Computed values

InAlGaP2As (space group C2) by DFT (LDA) -> electron effective mass 0.08 m_e
monoclinic Hf₃PtS₈ (space group #10), nanosheet, 1L by HSE12 -> electron effective mass 0.54 m_e
rhombohedral ZnReF₆ (space group #148) by HISS -> electron effective mass 2.83 m_e
monoclinic K₂BaCd₂Te₄ (space group #12) by DFT-r2SCAN -> electron effective mass 0.23 m_e
CrGe2F6 (space group P-1), sheet, 2 layers by r2SCAN+rVV10 (remark: doubtful) -> electron effective mass 1.99 m_e
monoclinic SnGeSb₄Te₈ (space group #12), nanosheet, 1L by rev-vdW-DF2 -> electron effective mass 0.10 m_e
orthorhombic boron monoselenide (space group #42), nanosheet, 3-layer-thick film by r2SCAN+D3(BJ) (remark: doubtful) -> electron effective mass 0.31 m_e
tetragonal NaLiAl₂Se₄ (space group #82) by DFT-PBEsol -> electron effective mass 0.24 m_e
monoclinic SnGeS₂Se₂ (space group #11), nanosheet, 4-layer-thick film by DFT-HSE06 (remark: doubtful) -> electron effective mass 0.32 m_e
rhombohedral ordered GaSe₀.₅S₀.₅ (space group #160), nanosheet, 1L by r2SCAN+D3(BJ) -> electron effective mass 0.46 m_e
4H-cadmium dibromide, nanosheet, 4-layer-thick film by mTASK -> electron effective mass 0.47 m_e
TiSnPtS6 (space group Cm), sheet, 2 layers by r2SCAN+SOC (remark: doubtful) -> electron effective mass 0.63 m_e
monoclinic Sc₂AlN₃ (space group #11) by DFT-PBEsol (remark: doubtful) -> electron effective mass 0.29 m_e
orthorhombic YMoN₃ (space group #40) by DFT-PBEsol (remark: doubtful) -> electron effective mass 0.65 m_e
W4S6TeSe (space group Pm) by r2SCAN+rVV10 -> electron effective mass 0.41 m_e
trigonal Mg₂VI₆ (space group #162), nanosheet, 1L by rVV10 (remark: doubtful) -> electron effective mass 2.21 m_e
triclinic SbBO₃ (space group #2), nanosheet, 1L by rVV10 -> electron effective mass 1.16 m_e
Al6N2P3As (space group Cm) by DFT-PBEsol (remark: doubtful: the gap is so narrow that the bands may be inverted) -> electron effective mass 0.16 m_e
GaCl (space group C2/m), sheet, 2 layers by r2SCAN+D4 -> electron effective mass 0.10 m_e
monoclinic HfZrS₂Se₂ (space group #12), nanosheet, 5-layer-thick film by r2SCAN+rVV10 -> electron effective mass 0.47 m_e
Cs3IrF6 (space group C2/m) by DFT-PBEsol (remark: doubtful) -> electron effective mass 1.74 m_e
monoclinic Pt₃SeS₅ (space group #8), nanosheet, 2-layer-thick film by HSE06+D3 (remark: doubtful) -> electron effective mass 0.36 m_e
trigonal BeCdSSe (space group #156) by HISS -> electron effective mass 0.21 m_e
monoclinic HfSSe (space group #12), nanosheet, 3-layer-thick film by mTASK -> electron effective mass 0.41 m_e